DFT results

ZnSiAsP (space group Cc); at 0 K, r2SCAN+rVV10; largest component of the clamped Pockels tensor: 2.70 pm/V; max. n³r^S: 88.6 pm/V; constant-strain n³r normalised by the permittivity along the field for the most favourable direction: 7.45 pm/V
chalcopyrite-type ZnGeP2; at 0 K, r2SCAN+rVV10; largest component of the clamped Pockels tensor: 2.90 pm/V; max. n³r^S: 98.9 pm/V; constant-strain n³r normalised by the permittivity along the field for the most favourable direction: 8.19 pm/V
Mg2Zn3Te5 (space group No. 5); at 0 K, r2SCAN; largest component of the clamped Pockels tensor: 3.62 pm/V; clamped n³r along the optimal direction: 60.3 pm/V; max. n³r^S/ε (ε parallel to the field): 6.59 pm/V
Pb(SeH)I (space group No. 186); at 0 K, r2SCAN+rVV10; largest component of the clamped Pockels tensor: 15.34 pm/V; max. n³r^S: 193.9 pm/V; constant-strain n³r normalised by the permittivity along the field for the most favourable direction: 11.42 pm/V